| formula | space group | functional | result |
|---|---|---|---|
| BaMo2O3(PO4)(P2O7) | Cc | r2SCAN+U | shortest P–O distance 1.50 Å; shortest Mo–O distance 1.69 Å; shortest Ba–O distance 2.64 Å |
| monoclinic CuF2 | - | r2SCAN | shortest Cu–F distance 1.90 Å |
| HfZr5C6 | C2/m | r2SCAN | shortest Hf–C distance 2.34 Å; shortest Zr–C distance 2.35 Å |
| beta-HgS | No. 216 | r2SCAN+rVV10 | shortest Hg–S distance 2.55 Å |